AgAsS2 (space group R-3) by r²SCAN -> energy separation to the next conduction band at the CBM 0.47 eV, minimum energy spacing between the highest and second-highest valence bands near the band edge 0.00 eV, smallest principal effective mass of holes 1.60 m0, hole effective mass in the heaviest direction 3.04 m0, depth of the highest opposite-spin valence state below the valence band maximum 0.00 eV, energy separation between the highest and second-highest valence bands at the VBM k-point 0.04 eV
Ba₂CdS₃ (space group No. 62) by r2SCAN+rVV10 -> energy separation to the next conduction band at the CBM 0.10 eV, minimum energy spacing between the highest and second-highest valence bands near the band edge 0.00 eV, smallest principal effective mass of holes 0.89 m0, hole effective mass in the heaviest direction 3.58 m0, depth of the highest opposite-spin valence state below the valence band maximum 0.00 eV, energy separation between the highest and second-highest valence bands at the VBM k-point 0.06 eV
barium trisulfide (BaS₃) (space group No. 113) by r2SCAN+rVV10 -> energy separation to the next conduction band at the CBM 0.20 eV, minimum energy spacing between the highest and second-highest valence bands near the band edge 0.00 eV, smallest principal effective mass of holes 1.39 m0, hole effective mass in the heaviest direction 1.58 m0, depth of the highest opposite-spin valence state below the valence band maximum 0.00 eV, energy separation between the highest and second-highest valence bands at the VBM k-point 0.00 eV
Sr₃MoO₆ (space group No. 148) by r2SCAN+rVV10 -> energy separation to the next conduction band at the CBM 0.20 eV, minimum energy spacing between the highest and second-highest valence bands near the band edge 0.00 eV, smallest principal effective mass of holes 5.24 m0, hole effective mass in the heaviest direction 7.01 m0, depth of the highest opposite-spin valence state below the valence band maximum 0.00 eV, energy separation between the highest and second-highest valence bands at the VBM k-point 0.08 eV
Ho₂Mn₂O₇ (space group No. 227) by r2SCAN+rVV10 -> energy separation to the next conduction band at the CBM 0.00 eV, minimum energy spacing between the highest and second-highest valence bands near the band edge 0.00 eV, smallest principal effective mass of holes 2.22 m0, hole effective mass in the heaviest direction 2.22 m0, depth of the highest opposite-spin valence state below the valence band maximum 0.14 eV, energy separation between the highest and second-highest valence bands at the VBM k-point 0.00 eV
monoclinic LaTaO4 (space group P21/c) by r2SCAN+rVV10 -> energy separation to the next conduction band at the CBM 0.31 eV, minimum energy spacing between the highest and second-highest valence bands near the band edge 0.00 eV, smallest principal effective mass of holes 2.64 m0, hole effective mass in the heaviest direction 4.03 m0, depth of the highest opposite-spin valence state below the valence band maximum 0.00 eV, energy separation between the highest and second-highest valence bands at the VBM k-point 0.14 eV
beta-NaFeO2-type lithium thiogallate by r2SCAN+rVV10 -> energy separation to the next conduction band at the CBM 0.48 eV, minimum energy spacing between the highest and second-highest valence bands near the band edge 0.02 eV, smallest principal effective mass of holes 0.60 m0, hole effective mass in the heaviest direction 2.16 m0, depth of the highest opposite-spin valence state below the valence band maximum 0.00 eV, energy separation between the highest and second-highest valence bands at the VBM k-point 0.08 eV
bismuth tungstate (Bi₂WO₆) (space group No. 12) by r²SCAN -> energy separation to the next conduction band at the CBM 0.18 eV, minimum energy spacing between the highest and second-highest valence bands near the band edge 0.03 eV, smallest principal effective mass of holes 1.06 m0, hole effective mass in the heaviest direction 21.51 m0, depth of the highest opposite-spin valence state below the valence band maximum 0.00 eV, energy separation between the highest and second-highest valence bands at the VBM k-point 0.17 eV
monoclinic Cu₂SiS₃ by r²SCAN -> energy separation to the next conduction band at the CBM 0.62 eV, minimum energy spacing between the highest and second-highest valence bands near the band edge 0.06 eV, smallest principal effective mass of holes 0.68 m0, hole effective mass in the heaviest direction 2.82 m0, depth of the highest opposite-spin valence state below the valence band maximum 0.00 eV, energy separation between the highest and second-highest valence bands at the VBM k-point 0.13 eV
SrCu₂GeS₄ (space group No. 154) by r²SCAN -> energy separation to the next conduction band at the CBM 0.61 eV, minimum energy spacing between the highest and second-highest valence bands near the band edge 0.00 eV, smallest principal effective mass of holes 0.81 m0, hole effective mass in the heaviest direction 4.06 m0, depth of the highest opposite-spin valence state below the valence band maximum 0.00 eV, energy separation between the highest and second-highest valence bands at the VBM k-point 0.04 eV
Ho₆OsO₁₂ (space group No. 148) by r2SCAN+rVV10 -> energy separation to the next conduction band at the CBM 4.21 eV, minimum energy spacing between the highest and second-highest valence bands near the band edge 0.10 eV, smallest principal effective mass of holes 4.48 m0, hole effective mass in the heaviest direction 4.69 m0, depth of the highest opposite-spin valence state below the valence band maximum 1.01 eV, energy separation between the highest and second-highest valence bands at the VBM k-point 0.30 eV
Tl₃VSe₄ (space group No. 217) by r²SCAN -> energy separation to the next conduction band at the CBM 0.28 eV, minimum energy spacing between the highest and second-highest valence bands near the band edge 0.00 eV, smallest principal effective mass of holes 1.58 m0, hole effective mass in the heaviest direction 1.58 m0, depth of the highest opposite-spin valence state below the valence band maximum 0.00 eV, energy separation between the highest and second-highest valence bands at the VBM k-point 0.00 eV
beryllium diphosphide (BeP₂) (space group No. 15) by r2SCAN+rVV10 -> energy separation to the next conduction band at the CBM 0.79 eV, minimum energy spacing between the highest and second-highest valence bands near the band edge 0.00 eV, smallest principal effective mass of holes 0.36 m0, hole effective mass in the heaviest direction 0.43 m0, depth of the highest opposite-spin valence state below the valence band maximum 0.00 eV, energy separation between the highest and second-highest valence bands at the VBM k-point 0.00 eV
Dy₃NSe₃ (space group No. 62) by r2SCAN+rVV10 -> energy separation to the next conduction band at the CBM 0.42 eV, minimum energy spacing between the highest and second-highest valence bands near the band edge 0.00 eV, smallest principal effective mass of holes 0.60 m0, hole effective mass in the heaviest direction 1.53 m0, depth of the highest opposite-spin valence state below the valence band maximum 0.00 eV, energy separation between the highest and second-highest valence bands at the VBM k-point 0.01 eV
MgCdZn₂S₄ (space group No. 121) by r2SCAN+rVV10 -> energy separation to the next conduction band at the CBM 1.21 eV, minimum energy spacing between the highest and second-highest valence bands near the band edge 0.00 eV, smallest principal effective mass of holes 0.96 m0, hole effective mass in the heaviest direction 1.03 m0, depth of the highest opposite-spin valence state below the valence band maximum 0.00 eV, energy separation between the highest and second-highest valence bands at the VBM k-point 0.00 eV
LiAgSiF₆ (space group No. 163) by r2SCAN+rVV10 -> energy separation to the next conduction band at the CBM 1.28 eV, minimum energy spacing between the highest and second-highest valence bands near the band edge 0.00 eV, smallest principal effective mass of holes 3.61 m0, hole effective mass in the heaviest direction 7.28 m0, depth of the highest opposite-spin valence state below the valence band maximum 0.00 eV, energy separation between the highest and second-highest valence bands at the VBM k-point 0.00 eV
Y₃AlO₆ (space group No. 36) by r2SCAN+rVV10 -> energy separation to the next conduction band at the CBM 0.42 eV, minimum energy spacing between the highest and second-highest valence bands near the band edge 0.15 eV, smallest principal effective mass of holes 0.76 m0, hole effective mass in the heaviest direction 12.18 m0, depth of the highest opposite-spin valence state below the valence band maximum 0.00 eV, energy separation between the highest and second-highest valence bands at the VBM k-point 0.21 eV
zinc-blende GeSi by r2SCAN+rVV10 -> energy separation to the next conduction band at the CBM 0.73 eV, minimum energy spacing between the highest and second-highest valence bands near the band edge 0.00 eV, smallest principal effective mass of holes 0.25 m0, hole effective mass in the heaviest direction 0.25 m0, depth of the highest opposite-spin valence state below the valence band maximum 0.00 eV, energy separation between the highest and second-highest valence bands at the VBM k-point 0.00 eV
LiZnBO3 (space group Cc) by r²SCAN -> energy separation to the next conduction band at the CBM 3.04 eV, minimum energy spacing between the highest and second-highest valence bands near the band edge 0.23 eV, smallest principal effective mass of holes 1.59 m0, hole effective mass in the heaviest direction 32.05 m0, depth of the highest opposite-spin valence state below the valence band maximum 0.00 eV, energy separation between the highest and second-highest valence bands at the VBM k-point 0.38 eV
double perovskite La₂MgSnO₆ by r2SCAN+rVV10 -> energy separation to the next conduction band at the CBM 0.56 eV, minimum energy spacing between the highest and second-highest valence bands near the band edge 0.09 eV, smallest principal effective mass of holes 1.48 m0, hole effective mass in the heaviest direction 2.64 m0, depth of the highest opposite-spin valence state below the valence band maximum 0.00 eV, energy separation between the highest and second-highest valence bands at the VBM k-point 0.23 eV
CuAlTeS (space group No. 9) by r2SCAN+rVV10 -> energy separation to the next conduction band at the CBM 0.04 eV, minimum energy spacing between the highest and second-highest valence bands near the band edge 0.17 eV, smallest principal effective mass of holes 0.26 m0, hole effective mass in the heaviest direction 2.18 m0, depth of the highest opposite-spin valence state below the valence band maximum 0.00 eV, energy separation between the highest and second-highest valence bands at the VBM k-point 0.26 eV
Cu2CdSiSe2S2 (space group C2) by r²SCAN -> energy separation to the next conduction band at the CBM 0.99 eV, minimum energy spacing between the highest and second-highest valence bands near the band edge 0.01 eV, smallest principal effective mass of holes 0.71 m0, hole effective mass in the heaviest direction 1.78 m0, depth of the highest opposite-spin valence state below the valence band maximum 0.00 eV, energy separation between the highest and second-highest valence bands at the VBM k-point 0.02 eV
SrZn4O5 (space group P3m1) by r²SCAN -> energy separation to the next conduction band at the CBM 0.83 eV, minimum energy spacing between the highest and second-highest valence bands near the band edge 0.00 eV, smallest principal effective mass of holes 1.38 m0, depth of the highest opposite-spin valence state below the valence band maximum 0.00 eV, energy separation between the highest and second-highest valence bands at the VBM k-point 0.00 eV
dicalcium magnesium disilicate (Ca₂MgSi₂O₇) (space group No. 113) by r2SCAN+rVV10 -> energy separation to the next conduction band at the CBM 1.56 eV, minimum energy spacing between the highest and second-highest valence bands near the band edge 0.00 eV, smallest principal effective mass of holes 1.61 m0, hole effective mass in the heaviest direction 22.03 m0, depth of the highest opposite-spin valence state below the valence band maximum 0.00 eV, energy separation between the highest and second-highest valence bands at the VBM k-point 0.05 eV